First-principles data

formula, symmetry, system, functional, remark, result
reactant complex of the gas-phase abstraction Cu(Me-amd) + Cl → Cu(CH3NC(CH2)NCH3) + HCl, -, "doublet; Me-amd: N,N'-dimethylacetamidinate", ωB97X-D3(BJ), -, entropy change from the isolated reactants at 298 K and 1 bar -114.0 J/(mol K); Cu–Cl bond length (additional bond between the reactants) 2.12 angstrom; Mayer bond order of the additional Cu–Cl bond between the two reactants 1.02; q_Hirshfeld (first reactant fragment) 0.43 e; fragment spin population of reactant 1 0.92
a 5-atom In cluster on α-cristobalite SiO2(101) with 2.4 OSiMe3 and 2.4 OH per nm², -, "lowest form found, unreacted with the surface", PBEsol, the same calculation in r2SCAN+rVV10 missed its lab check; an atom lies within the surface; may include a change of the surface itself; includes the cost of raising sunken adatoms to the surface; rests on an intact structure that is metastable against reacting with the surface, "−E_form per atom of the adsorbed cluster, relative to isolated adatoms (positive = stable) 1.05 eV; dissociation energy for loss of one atom as an isolated adatom 1.54 eV"
AP-stacked bilayer of GaSe-structured InTe with the AbbA BaaB stacking sequence, -, "stacking listed bottom to top, anions in uppercase", LDA, not checked against measurements, vertical separation between the closest atomic planes of neighboring layers 3.165 angstrom; wavenumber of the rigid-layer shear mode 12.2 cm⁻¹; interlayer breathing mode of rigid layers 22.7 cm⁻¹
anatase TiO2, -, "Cr_{Ti}, μ_tot(q = 0) = 2 μB, μ_tot(q = -1) = 3 μB", HISS + one-dimensional multiphonon theory with HSE06 coupling, "the carrier changes its orbital on the way; other routes probably dominate; such values missed their lab check badly, and real capture can be far faster", "direct multiphonon electron capture cross-section at room temperature, charge state 0 1.4e-21 cm²"
γ-InSe (R3m) with Ge on 2% of the In sites (3.4×10²⁰ cm⁻³), -, "bulk layered crystal, periodic array of neutral dopants, site beside 3 Se and 1 In (in its layer's upper half, along z), at the undoped r2SCAN+rVV10 lattice, site symmetry 3m, no spin-orbit coupling", r2SCAN on r2SCAN+rVV10 geometries, "not checked against measurements; another form is close in energy, and other methods may prefer it; its carriers are neither clearly free nor bound; the conduction band edge is ill-defined", doping-induced shift of the lowest sublevel of the split conduction band edge (majority spin) -0.263 eV; spectral weight of the lowest majority-spin level of the split conduction band minimum 54 %; energy change from undoped to doped crystal for the second-lowest majority-spin sublevel of the conduction band minimum 0.220 eV; majority-spin spectral weight of the second-lowest level of the split bottom of the conduction band 45 %
Si-N cleavage by F⁻(aq) + NH4⁺(aq) in Si(NHSiH3)F2-NHSiH3 (SiN cluster model), -, "associative reaction path, 1 M etchant as a preformed complex, 3 added explicit waters", PBE0-D3(BJ)/SMD//B3LYP-D4, this method missed its lab check; the change with temperature is unreliable; a lower path may exist; ωB97M-V's Si-N barriers are far below those from measured etch rates, log10 of the reaction rate per bond in 1/s from the Eyring equation at 80 °C with the preassociated etchant complex at 1 M 3.9
clean c-TaN(100) with a distorted structure, -, "C atom (bonded to H and 2 C; one of 2 alike) of intact adsorbed pyrrole, adsorbed at a surface density of 0.65 × 10¹⁴ per cm²", r2SCAN ΔSCF on r2SCAN+rVV10 geometries, "not checked against measurements; the thin slab distorts; the surface is metastable, as it has a lower form; the slab is probably too thin, so it may be 0.4 eV off", "core-level C 1s binding-energy shift (relative to C bonded to H and 2 C in gaseous pyrrole, after adding the adsorbate-free surface's work function) -1.95 eV; initial-state part of the C 1s shift (relative to C bonded to H and 2 C in gaseous pyrrole, after adding the adsorbate-free surface's work function) 0.89 eV; final-state (screening) part of the C 1s shift (relative to C bonded to H and 2 C in gaseous pyrrole, after adding the adsorbate-free surface's work function) -2.84 eV"
AlH(CH3)2* → Al(CH3)2* + H* step on a NiAl(110) slab with Al/Ni termination and 2.4 acac per nm² already adsorbed, -, "1.64 nm² cell, acac: acetylacetonate", optB88-vdW//rev-vdW-DF2, the same calculation in rev-vdW-DF2 missed its lab check on clean surfaces' barriers; an adsorbed state may be short-lived, "intrinsic activation energy of the surface step, from the adsorbed reactant 0.04 eV"
Ti2N, P42/mnm, Ir on Ti's site, RPBE on r2SCAN geometries, not checked against measurements, "defect formation energy of dissolved Ir, chemical potentials fixed by bulk Ir and bulk Ti 2.21 eV"
non-crystalline In-Zn oxide of metal composition In:Zn = 2:1, -, "In atom (bonded to 5 O and 1 H; to 6 O without the defect; 1.99 Å from the defect) at an O vacancy holding one H (charge +1; as H on metal; the missing O was bonded to 4 In; nearest metals In at 1.9 Å, In at 2.1 Å, In at 2.4 Å, In at 2.6 Å and In at 3.3 Å)", LAK on r2SCAN geometries, "such values missed their lab check, which had only other elements; a learned potential made the glass", ¹¹⁵In NQCC (C_Q) -171 MHz
reaction WO2Cl2(g) + CH3OH(g) → W(s) + CO2(g) + 2 HCl(g) + H2O(g), -, -, rev-vdW-DF2, "this method missed its lab check, putting depositions too far uphill", "reaction energy (electronic) 1.59 eV; ΔG_rxn (200 °C, each gas at 1 bar) 0.27 eV; ΔG_rxn (300 °C, each gas at 1 bar) 0.03 eV; ΔG_rxn (400 °C, each gas at 1 bar) -0.21 eV"
O interstitial in amorphous Ga-Zn-O (Ga:Zn = 2:1), -, "at a site where it rests at charge 0 as a peroxide ion, with O bonded to Ga at 1.95 Å, Zn at 2.03 Å, Ga at 2.03 Å, and O bonded to Ga at 1.99 Å, Zn at 2.22 Å", r2SCAN, "a learned potential made the glass; not checked against measurements, and a related check on crystals missed; a single hole may be bound too weakly; one site in one model; includes a lasting rearrangement of the glass; a lower form of another sort isn't counted; the holes would rather be in the valence band", correlation energy U -0.91 eV